InGaZnO$_{4}$ (amorphous, low density, 5.53 g/cm³), O atom (neighbours Ga at 1.80 Å (which has 4 O), Zn at 2.06 Å (4 O), In at 2.17 Å (6 O)), no defects, quench #1 / HSE06 ΔSCF on r2SCAN geometries (remark: not checked against measurements; a learned potential made the glass) / XPS chemical shift ΔE$_{b}$ of the O 1s level relative to its mean in the defect-free film 0.01 eV